Calculated properties

| Compound | Space group | Case | Method | Result | observed |
|---|---|---|---|---|---|
| Y5AsTe4 | I4/mmm | - | r2SCAN+rVV10 | E_f -1.6 eV/atom | - |
| BiTaO4 | Pnna | - | r2SCANh | static dielectric constant 54 | BiTaO4 (phase not stated): static permittivity = 43.5 (ceramic, microwave frequency) |
| Zn4Si | I4/m | - | DFT-r2SCAN | mass per unit volume 6.60 g cm⁻³; decomposition energy (negative if stable) 184 meV/atom; cohesion energy 1.92 eV/atom; N(EF) 0.27 per eV per atom | - |
| AgZnAuSiTe4 | I-4 | temperature: 300, bands: hse06, carriers: electrons, doping: 19 | AMSET without the carriers' screening of phonons (r2SCAN's bands fitted to HSE06's, with spin-orbit coupling) | n-type Seebeck coefficient S (10¹⁹ cm⁻³, 300 K, AMSET) -125 uV/K; AMSET power factor at room temperature and optimal electron doping 10.3 μW/(cm K²); peak n-type thermoelectric power factor S²σ at room temperature along the most favorable axis, from AMSET 11.6 μW/(cm K²); AMSET n-type PF_best/PF_worst at room temperature and the optimal doping for the best axis 1.5; maximum figure of merit zT under electron doping at room temperature using an assumed lattice thermal conductivity 0.18 | - |